r2SCAN gives Ca3PdAl3Ge2 (space group P-62m) a quadrupole coupling size (Al) of 6.71 MHz, a highest NQR line (Al) of 1.97 MHz, a field gradient Vzz (Ge) of -14.1 ×10²¹ V/m², a field gradient's asymmetry (Ge) of 0.00, a quadrupole coupling size (Ge) of 66.6 MHz and a highest NQR line (Ge) of 11.1 MHz.
r2SCAN gives Sr2ZnIn3 (space group Pmm2) a mean Bader charge (Sr) of 1.35 e, a mean Bader charge (Zn) of -0.50 e and a mean Bader charge (In) of -0.74 e.
r2SCAN gives MoRu (space group Cmmm) a resistivity times mean free path along worst axis of 16.3 ×10⁻¹⁶ Ω m².
r2SCAN predicts that SrAuGa (space group Imm2) has an absorption of a small sphere in water (400 to 700 nm) of 21 μm²/μm³ and an absorption of a small sphere in water (700 to 1350 nm) of 5.0 μm²/μm³.
r2SCAN shifted to the HSE06 gap+SOC gives BiSbCl6 (space group P1) a refractive index at long wavelengths of 2.09, an electronic permittivity of 4.36, a refractive index at 589 nm of 2.20, a birefringence at long wavelengths of 0.176, a birefringence at 589 nm of 0.246 and a Abbe number of 11.
r2SCAN gives TiPd3Cu (space group Cmcm) a permittivity at 633 nm (ε1) of 4.3 and a permittivity at 633 nm (ε2) of 31.
r2SCAN gives Y2SiSe (space group I4_1/amd) a reflectance (450 nm) of 35 %, a reflectance (550 nm) of 34 %, a reflectance (633 nm) of 34 % and a reflectance (650 nm) of 36 %.
r2SCAN+U predicts that TlSn2MoF8 (space group P-1) has a magnetic moment of 0.2 μB/atom.
r2SCAN+rVV10 predicts that C12H15N7O2 (space group P21/m) has a volume of 9 Å³/atom.
r2SCAN predicts that K2ZnSiO4 (space group Pca2_1) has an electron mass (along a) of 0.45 m_e, an electron mass (along b) of 0.45 m_e and an electron mass (along c) of 0.46 m_e.
r2SCAN+rVV10 predicts that K3PmEr2Te6 (space group C2/m) (remark: 4f levels left out) has a calculated band gap of 1.6 eV.
r2SCAN gives AgZnIn2 (space group R-3m) (remark: metallic, and in good metals electrons carry most of the heat) a bulk over shear modulus of 4.85, a longitudinal sound speed of 3.09 km/s, a transverse sound speed of 1.24 km/s, a mean sound speed of 1.41 km/s, a Debye temperature of 153 K and a minimum lattice thermal conductivity of 0.41 W/(m K).
r2SCAN predicts that Y8Ge3Se4S (space group R-3m) has a plasma frequency of 3.55 eV, a rms Fermi velocity of 7.22 ×10⁵ m/s, a resistivity times mean free path of 28.2 ×10⁻¹⁶ Ω m², a lowest plasma frequency of 3.49 eV, a highest plasma frequency of 3.59 eV and a resistivity times mean free path along best axis of 27.8 ×10⁻¹⁶ Ω m².
r2SCAN+rVV10 gives C18H16 (space group C2/c) an electron mass (along b) of 1.8 m_e, an electron mass (at 2° from the normal to the ab plane) of 2.6 m_e and an electron mass (at 2° from a) of 5.0 m_e.
r2SCAN gives NaAcNbN3 (space group C2/c) an electron mass (at 13° from [101]) of 0.33 m_e, an electron mass (at 12° from [10−1]) of 0.68 m_e and an electron mass (along b) of 1.0 m_e.
r2SCAN+rVV10 gives C13H15Cl4N3O2Sn (space group P-1) a formation energy of -0.4 eV/atom.